{"compound": "cesium americium oxide (Cs5AmO6)", "space_group": "C2/m, no. 12", "method": "r2SCAN", "O 2p PDOS per atom integrated over occupied states": 4.8, "normalized first moment of the occupied O 2p projected density of states about the VBM [eV]": -2.22}
{"compound": "vanadium chromium aluminum carbide (VCrAlC)", "space_group": "P-3m1, no. 164", "method": "r2SCAN", "average V Bader charge [e]": 1.01, "average Cr Bader charge [e]": 0.64, "average Al Bader charge [e]": -0.01, "average C Bader charge [e]": -1.64}
{"compound": "Ag7SbSe6", "space_group": "R3", "method": "r2SCAN", "average Ag Bader charge [e]": 0.33, "average Sb Bader charge [e]": 1.18, "average Se Bader charge [e]": -0.58}
{"compound": "CsU2P3O12", "space_group": "P2_1/c, no. 14", "method": "r²SCAN+U", "hole effective mass along the a axis [m_e]": 16}
{"compound": "PrTlP2S7", "space_group": "P2_1/c, no. 14", "method": "r²SCAN+rVV10", "Tl 6s PDOS per atom integrated over occupied states": 2.0, "normalized first moment of the occupied Tl 6s projected density of states about the VBM [eV]": -3.65, "Tl 6p PDOS per atom integrated over occupied states": 0.8, "Pr 5d PDOS per atom integrated over occupied states": 1.8, "P 3p PDOS per atom integrated over occupied states": 2.8, "S 3p PDOS per atom integrated over occupied states": 4.5}
{"compound": "barium strontium lanthanum sulfide (Ba2SrLaS4)", "space_group": "P2/m, no. 10", "method": "r²SCAN+rVV10", "optical reflectivity R at 450 nm [%]": 12, "optical reflectivity R at 550 nm [%]": 7, "optical reflectivity R at 633 nm [%]": 5, "optical reflectivity R at 650 nm [%]": 5}
{"compound": "potassium silver iridium bromide (K2AgIrBr6)", "space_group": "R-3, no. 148", "method": "r²SCAN+rVV10", "distance between the nearest iridium and bromine atoms [Å]": 2.51, "distance between the nearest silver and bromine atoms [Å]": 2.81, "distance between the nearest potassium and bromine atoms [Å]": 3.23}
{"compound": "Eu4P2I3", "space_group": "P-3m1, no. 164", "method": "r²SCAN+rVV10", "Eu 5d PDOS per atom integrated over occupied states": 1.5, "Eu 4f PDOS per atom integrated over occupied states": 6.8, "occupied Eu 4f band centre relative to EF [eV]": -0.28, "P 3p PDOS per atom integrated over occupied states": 3.9, "occupied P 3p band centre relative to EF [eV]": -1.71, "I 5p PDOS per atom integrated over occupied states": 5.2}